Computed values

We ran harmonic transition-state theory on RPBE//rev-vdW-DF2 on the reaction step from Zn(C$_2$H$_5$)* and MoO$_2$Br$_2$* to Zn(C$_2$H$_5$)Br* and MoO$_2$Br* on the Mo(110) facet (remark: only an estimate, as no saddle converged; a reactant or product has no intact minimum) and found that its common logarithm of the rate constant of the forward reaction in s⁻¹ per site, at 200 °C and unit coverages is 0.6, its common logarithm of the rate constant of the forward reaction in s⁻¹ per site, at 300 °C and unit coverages is 2.6 and its common logarithm of the rate constant of the forward reaction in s⁻¹ per site, at 400 °C and unit coverages is 3.9.

We ran harmonic transition-state theory on rev-vdW-DF2 on the reaction Ru(Me-amd)(CO)* → Ru(CO)* + Me-amd* on Ru(10-11) (Me-amd: N,N'-dimethylacetamidinate) (remark: this method missed its lab check on barriers; close to its periodic image, so may depend on the cell's size) and found that its 200 °C forward rate constant, log10(k/s⁻¹) is 9.4, its 300 °C forward rate constant, log10(k/s⁻¹) is 10.4 and its 400 °C forward rate constant, log10(k/s⁻¹) is 11.0.